Calculated properties

When AgGa in R-3m, rhombohedral is calculated with LDA (VWN), the ρλ perpendicular to the c-axis is 6.420 10⁻¹⁶ Ω m² and the ρλ product along [001] is 10.26 10⁻¹⁶ Ω m².